DFT results

With r2SCAN+rVV10//rev-vdW-DF2, we obtain for the dissociation of SiH3N(C(CH3)(NCH3))(CH3)* into Me-amd* and SiH3* on Si-terminated CoSi2(111) (Me-amd: N,N'-dimethylacetamidinate) (remark: the same calculation in rev-vdW-DF2 missed its lab check) a forward activation barrier from the adsorbed reactant of 0.66 eV and an Ea,app (from the gas-phase reactant) of -0.59 eV.
Calculations on the reaction Al(C2H5)3* → Al(C2H5)2* + C2H5* on Al/Sc-terminated Al3Sc(111) with rev-vdW-DF2 (remark: this method missed its lab check) yield a forward activation barrier from the adsorbed reactant of 0.18 eV and an Ea,app (from the gas-phase reactant) of -1.25 eV.
Calculations on the bond scission of adsorbed CH2CN that gives CHCN* and H* on cobalt (0001) with r2SCAN+rVV10//rev-vdW-DF2 (remark: the same calculation in rev-vdW-DF2 missed its lab check) yield a forward activation barrier from the adsorbed reactant of 0.94 eV.
With rev-vdW-DF2, we obtain for the bond scission of adsorbed CH2C(C)CH2 that gives CH2C(C)CH* and H* on ruthenium (10-11) (remark: this method missed its lab check) a forward activation barrier from the adsorbed reactant of 0.55 eV.
With r2SCAN+rVV10//rev-vdW-DF2, we obtain for the bond scission of adsorbed (CH3)3CNH2 that gives (CH3)3CNH* and H* on molybdenum (321) (remark: the same calculation in rev-vdW-DF2 missed its lab check) a forward activation barrier from the adsorbed reactant of 0.71 eV and an Ea,app (from the gas-phase reactant) of -1.05 eV.
Calculations on WO(C2H4)F3(ads) → WOF3(ads) + C2H4(ads) on W(110) with rev-vdW-DF2 (remark: this method missed its lab check) yield a forward activation barrier from the adsorbed reactant of 0.36 eV.
Calculations on the reaction CH* → C* + H* on Si-terminated C49-TiSi2(021) (axes a < c < b) with rev-vdW-DF2 (remark: this method missed its lab check) yield a forward activation barrier from the adsorbed reactant of 1.50 eV.
Calculations on the surface reaction RhCl(CO)(a) → RhCl(a) + CO(a) on Si-terminated MnP-structured RhSi(011) (axes b < a < c) with rev-vdW-DF2 (remark: this method missed its lab check; the barrier may be far too high, as the path may not begin at the reactant's lowest pose) yield a forward activation barrier from the adsorbed reactant of 0.98 eV.
Calculations on the reaction Ti(N(CH3)2)(NH3)(Cp)* → Ti(N(CH3)2)(NH2)(Cp)* + H* on N/Ti-terminated TiN(100) with optB88-vdW//rev-vdW-DF2 (remark: the same calculation in rev-vdW-DF2 missed its lab check) yield a forward activation barrier from the adsorbed reactant of 0.34 eV.
With rev-vdW-DF2, we obtain for the reaction CH3C(CH2)CH3* → CH3C(CH2)CH2* + H* on Al-terminated RuAl(100) precovered with 1.9 tmm per nm² (1.07 nm² cell, tmm: trimethylenemethane) (remark: this method missed its lab check on clean surfaces' barriers) a forward activation barrier from the adsorbed reactant of 1.00 eV, a transition-state energy relative to the separately adsorbed products of 1.32 eV and a ΔΔE_TS (covered − clean, each vs. gas phase) of 0.03 eV.
With r2SCAN+rVV10//rev-vdW-DF2, we obtain for Al–N(CH3)2 bond cleavage in Al(N(CH3)2)2F* giving Al(N(CH3)2)F* + N(CH3)2* on the Al termination of Al3Ta(110) (remark: the same calculation in rev-vdW-DF2 missed its lab check) a forward activation barrier from the adsorbed reactant of 1.07 eV and an Ea,app (from the gas-phase reactant) of -2.30 eV.
Calculations on the dissociation of Ni(CO)4* into Ni(CO)3* and CO* on the Ni/Si-terminated NiSi(111) surface precovered with 2.6 Si atoms per nm² (slab area 1.16 × 10⁻¹⁴ cm² per cell) with r2SCAN+rVV10//rev-vdW-DF2 (remark: the same calculation in rev-vdW-DF2 missed its lab check on clean surfaces' barriers; only an estimate, as no saddle converged) yield a forward activation barrier from the adsorbed reactant of 0.65 eV and an Ea,app (from the gas-phase reactant) of 0.20 eV.
With optB88-vdW//rev-vdW-DF2, we obtain for the bond scission of adsorbed NH2NH that gives NHNH* and H* on nickel (111) (remark: the same calculation in rev-vdW-DF2 missed its lab check) a forward activation barrier from the adsorbed reactant of 1.32 eV.
With rev-vdW-DF2, we obtain for breakdown of CH2CHC already adsorbed on Co/Si-terminated CoSi(100) into CH2* and CHC* (remark: this method missed its lab check) a forward activation barrier from the adsorbed reactant of 1.49 eV.
Calculations on acetylacetonate release Zn(C2H5)(acac)* → Zn(C2H5)* + acac* on rhodium (111) (acac: acetylacetonate) with r2SCAN+rVV10//rev-vdW-DF2 (remark: the same calculation in rev-vdW-DF2 missed its lab check; the slab's lower magnetic state isn't used) yield a forward activation barrier from the adsorbed reactant of 0.36 eV and an Ea,app (from the gas-phase reactant) of -2.67 eV.
Calculations on SiH3N(CH3)2* → N(CH3)2* + SiH3* on the Si-terminated (10-11) surface of hexagonal MoSi2 with RPBE//rev-vdW-DF2 (remark: the reactant is unbound in this method, so this means little) yield a forward activation barrier from the adsorbed reactant of 0.54 eV.